Compound & System & Method & Remark & +1/0 thermodynamic transition level with respect to the VBM of bixbyite In2O3 [eV] \\
\hline
extra hydrogen atom in an interstitial position near the boundary between Al2O3 (amorphous) and In2O3(001) (bixbyite) & site 2.1 Å deep in the bixbyite In2O3 from interface 1, bound to 1 O (charge +1) or to 1 In (charge -1) & HISS & one site in one model; one charge is only metastable; its depth differs with its charge; the same calculation in HSE06 missed its lab check & 6.08 \\